Calculated properties

Calculations on the reaction C8H11O3Si* + H* → C8H12O3Si at a full inhibitor layer of trimethoxy(phenyl)silane (bound by SiPh(OMe)3 + H* → SiC8H11O2* + CH4O; 1.8 per nm²) on a-Al2O3 with a surface OH coverage of 7.2 per nm² (1.11 nm² supercell) with transition-state theory on ωB97M-V//r2SCAN+rVV10 (remark: r2SCAN+rVV10 missed its lab check on layers' densities and losses; one patch of a glass that a learned potential made; the slab has a lower form) yield an Arrhenius activation energy of the forward reaction at 250 °C of 0.62 eV, a log10 of the forward rate coefficient in s⁻¹ at 250 °C of 7.0, a log10 of the rate constant of the reverse reaction in s⁻¹ at 250 °C of 12.5, an Arrhenius activation energy for desorption of the gaseous product at 250 °C of 1.37 eV and a lg(k_des/s⁻¹) for gaseous product desorption, T = 250 °C of 7.0. Calculations on the reaction 2 SiC4H11O3* → SiC4H12O3* + C4H9 + SiHO3* at a full inhibitor layer of butyltrihydroxysilane (bound by Si(nBu)(OH)3 → SiC4H11O3* + ½ H2; 5.1 per nm²) on Ru (0001), bare (1.57 nm² supercell) with transition-state theory on optB88-vdW//r2SCAN+rVV10 (remark: r2SCAN+rVV10 missed its lab check on layers' densities and losses; with estimated vibrations) yield an Arrhenius activation energy of the forward reaction at 250 °C of 2.61 eV, a log10 of the forward rate coefficient in s⁻¹ at 250 °C of -11.3 and a log10 of the forward turnover frequency in s⁻¹ at 250 °C, neglecting the reverse reaction of -11.3. Calculations on the reaction C3H9Si* → CH3* + C2H6Si* at a full inhibitor layer of (dimethylamino)trimethylsilane (bound by SiMe3(NMe2) → SiC3H9* + C2H6N*; 1.2 per nm²) on (2×1) oxygen-covered W(110) surface (½ ML in threefold sites) (1.70 nm² supercell) with transition-state theory on optB88-vdW//r2SCAN+rVV10 (remark: r2SCAN+rVV10 missed its lab check on layers' densities and losses; with estimated vibrations) yield an Arrhenius activation energy of the forward reaction at 250 °C of 1.85 eV, a log10 of the forward rate coefficient in s⁻¹ at 250 °C of -4.9 and a log10 of the forward turnover frequency in s⁻¹ at 250 °C, neglecting the reverse reaction of -4.9.